Calculated properties

Calculations on GdInTe₂ (R3̄m) with r2SCAN+rVV10 yield a me* (DOS) of 1.7 m₀, an effective DOS Nc (T = 300 K) of 5.4e+19 cm⁻³, a separation between the lowest conduction band and the next one of the same spin of 0.07 eV, an effective mass of holes of 0.24 m₀, a DOS effective mass m*_DOS (holes) of 0.24 m₀ and a NV (300 K) of 3e+18 cm⁻³. With DFT-r2SCAN, we obtain for Mg₃ZnO₄ (Cm) an E(VB) − E(VB−1) of 0.00 eV. Calculations on BAsO₃ (P1̄) with DFT-HSE06 yield a calculated Eg (direct) of 5.79 eV and a calculated Eg^SOC of 5.56 eV. Calculations on FrZnBP₂O₈ (P1̄) with DFT-r2SCAN yield a formation energy of -2.4 eV atom⁻¹. Calculations on BiCu₆O₈ (Fm3̄m) with r2SCAN+U yield a max. atomic-sphere spin moment ms of 0.64 μ_B and an energy by which the best altermagnetic configuration is favored over the best non-altermagnetic one of -6.0 meV per magnetic atom. Calculations on AcBrF₂ (Cmcm) with DFT-r2SCAN yield an average QTAIM atomic volume of Ac of 21.6 Å^3, an average QTAIM atomic volume of Br of 37.7 Å^3 and an average QTAIM atomic volume of F of 14.3 Å^3. Calculations on recoil-free γ-ray resonance absorption by tin-119 in Rb₂Y₂SnS₆ (C2/m) with r2SCAN+rVV10 yield a Sn isomer shift relative to CaSnO₃ or SnO₂ of 1.06 mm/s, a QS(Sn) of 0.21 mm/s, an electric field gradient (EFG) Vzz at tin nuclei of -2.41 ×10²¹ V/m² and an EFG asymmetry parameter η at the Sn site of 0.39. With DFT-r2SCAN, we obtain for Y₂RuZn₃ (R3̄m) a volume-specific absorption cross-section σ_abs/V of a small sphere in H₂O (400–700 nm) of 16 μm²/μm³ and a volume-specific absorption cross-section σ_abs/V of a small sphere in H₂O (700–1350 nm) of 6.0 μm²/μm³. Calculations on K2TiP2 (Ibam) with r2SCAN+rVV10 yield a Ti–P nearest-neighbor distance of 2.38 angstrom and a K–P nearest-neighbor distance of 3.25 angstrom. With DFT-r2SCAN, we obtain for Ca₂PaPuN₄ (P2/m) a Ca 3d projected DOS at the Fermi level (states/eV per Ca atom) of 0.074, a Pa 6d projected DOS at the Fermi level (states/eV per Pa atom) of 0.052, a Pa 5f projected DOS at the Fermi level (states/eV per Pa atom) of 0.090, a Pu 6d projected DOS at the Fermi level (states/eV per Pu atom) of 0.081, a Pu 5f projected DOS at the Fermi level (states/eV per Pu atom) of 0.26 and a N 2p projected DOS at the Fermi level (states/eV per N atom) of 0.021. Calculations on SmNi2As2 (P4/nmm) with DFT-r2SCAN yield an average interband dielectric loss factor ε″ over the 800–2500 nm band of 35. With DFT-r2SCAN, we obtain for Fe2Rh (Cmcm) a maximum ρλ over the transport axes of 12.8 ×10⁻¹⁶ Ω m² and a transport spin polarization of 69 %.